DFT results

MACE-MPA-0 (machine-learned potential) predicts that H₂Na₂OTe (space group Pm) (uniaxial [010] strain of -1%) has an energy relative to the unstrained cell of 0.212 meV/atom and a uniaxial stress, positive in tension of -0.370 GPa.

MACE-MPA-0 (machine-learned potential) gives Sr₂ZrSnO₆ (strontium zirconium tin oxide) (space group I4/m) (+0.75% biaxial strain parallel to (100)) an energy relative to the unstrained cell of 1.387 meV/atom and a mean in-plane stress, positive in tension of 2.083 GPa.

MACE-MPA-0 (machine-learned potential) gives Ba2FeVO6 (space group Pmm2) (-2.4% uniaxial strain along [100]) an energy relative to the unstrained cell of 5.398 meV/atom and a uniaxial stress, positive in tension of -4.465 GPa.

MACE-MPA-0 (machine-learned potential) gives a 2D sheet of PbO (lead oxide) (uniaxial strain of +6% in the sheet plane, transverse to the shortest primitive vector) an energy relative to the unstrained cell of 1.599 meV/atom and a uniaxial stress, positive in tension of 0.298 N/m.

MACE-MPA-0 (machine-learned potential) gives W₂MoN₃ (tungsten molybdenum nitride) (space group P6̄m2) (uniaxial [11̄00] strain of -1%) an energy relative to the unstrained cell of 1.685 meV/atom and a uniaxial stress, positive in tension of -5.532 GPa.

MEAM (force field) predicts that Fe₃Co₂Ni₇ intermetallic (space group P4̄m2) (+1.2% biaxial strain parallel to (001)) has an energy relative to the unstrained cell of 2.655 meV/atom and a mean in-plane stress, positive in tension of 3.076 GPa.

MACE-MPA-0 (machine-learned potential) predicts that ordered Ga₁.₅Al₀.₅O₃ (space group Cm) (uniaxial [001] strain of -0.75%) has an energy relative to the unstrained cell of 0.429 meV/atom and a uniaxial stress, positive in tension of -1.720 GPa.

LDA gives FeNbSe₄ (iron niobium selenide) (space group Cm) (-0.5% biaxial strain parallel to (100)) (remark: doubtful: it includes the strain energy of another functional's geometry) an energy relative to the unstrained cell of -0.124 meV/atom.